Calculated properties

In5GaAl2As8 in Amm2, #38; DFT-HSE06; volume 26 Å³/atom